DFT results

Task: estimate the r2SCAN+rVV10 result for brittle cleavage parallel to the (0001) crystallographic plane of Bi2Te3 (dibismuth tritelluride) (space group R-3m) (tetradymite structure) (remark: this method missed its lab check; leaves out plastic flow and lattice trapping).
Answer: Griffith K_Ic for the least tough crack-front direction 0.101 MPa m^0.5 and mode I critical stress intensity factor from the Griffith criterion, maximized over crack-front directions 0.102 MPa m^0.5